First-principles data

α-Al2O3, substitutional calcium on the aluminum site neighboring substitutional hafnium on the aluminum site, in its lowest form at each charge
functional: HSE
remark: the supercell may bias an open shell's anisotropy; not checked against measurements
algebraically smallest eigenvalue of Pij, the elastic dipole tensor, in the -1 charge state with EF at the valence-band edge (positive if the crystal expands): 22.9 eV
elastic dipole P_mid (intermediate eigenvalue, positive for outward expansion of the crystal), charge -1, EF = VBM: 48.4 eV
largest principal value of the elastic dipole tensor in charge state -1 with the Fermi level at the VBM (positive for lattice expansion): 48.4 eV

wurtzite GaN, substitutional scandium on the gallium site neighboring an interstitial hydrogen atom, in its lowest form at each charge
functional: DD-r2SCAN
remark: not checked against measurements
algebraically smallest eigenvalue of Pij, the elastic dipole tensor, in the +1 charge state with EF at the valence-band edge (positive if the crystal expands): 7.8 eV
elastic dipole P_mid (intermediate eigenvalue, positive for outward expansion of the crystal), charge +1, EF = VBM: 11.7 eV
largest principal value of the elastic dipole tensor in charge state +1 with the Fermi level at the VBM (positive for lattice expansion): 14.1 eV

monoclinic HfO2, substitutional nitrogen on the oxygen site neighboring substitutional scandium on the hafnium site, in its lowest form at each charge
functional: HSE
remark: the supercell may bias an open shell's anisotropy; not checked against measurements
algebraically smallest eigenvalue of Pij, the elastic dipole tensor, in the +1 charge state with EF at the valence-band edge (positive if the crystal expands): -0.9 eV
elastic dipole P_mid (intermediate eigenvalue, positive for outward expansion of the crystal), charge +1, EF = VBM: 1.0 eV
largest principal value of the elastic dipole tensor in charge state +1 with the Fermi level at the VBM (positive for lattice expansion): 7.0 eV